Calculated properties

| Compound | Case | Method | Remark | Lower bound on log10 of the uptake rate on bare germanium relative to SiO₂ at 400 °C | Lower bound on log10 of the uptake rate on bare germanium relative to SiO₂ at 500 °C | Lower bound on log10 of the uptake rate on bare germanium relative to SiO₂ at 600 °C | Upper limit of log10 selectivity (ratio of uptake rates) for bare Ge over SiO₂ at 400 °C | Upper limit of log10 selectivity (ratio of uptake rates) for bare Ge over SiO₂ at 500 °C | Upper limit of log10 selectivity (ratio of uptake rates) for bare Ge over SiO₂ at 600 °C |
|---|---|---|---|---|---|---|---|---|---|
| bare Ge(100), with buckled dimers (p(2×2)) versus amorphous SiO2 with 4.1 OH per nm² | initial uptake of BCl3 with no inhibitor, precursor at 10 Pa | transition-state theory on HSE06-D3(BJ)//r2SCAN+rVV10 (no better than guessing on published processes) | r2SCAN+rVV10 missed its lab check on sticking probabilities; first steps on ideal surfaces, not a film's selectivity; one patch of a glass that a learned potential made; the limits are for a further step that takes 1 s or no time; the slab has a lower form; this approach missed its lab check on selectivity; uptake on bare Ge may be too low | -3.9 | -4.9 | -5.7 | 0.8 | 1.1 | 1.4 |